Computed values

When h-BN in P63/mmc (-0.75% biaxial strain in the (0001) plane) is calculated with GW (G0W0@PBE), the calculated band gap is 5.16 eV. Measurements on unstrained BN (hexagonal (α-BN), P63/mmc) find a band gap of 6.0 eV (approximate). When AlGaPSb in No. 156 is calculated with r2SCAN, the volume per atom is 24.5 Å^3/atom. When GeSi3 in No. 156 (ε_biax = +2% in the (10-10) plane) is calculated with LDA, the lowest q = 0 optical phonon frequency ν_opt (minus sign if imaginary) is 88.01 1/cm. When ZrLu2Ba in No. 187 is calculated with PBEsol, the ΔE_f is 0.22 eV/atom.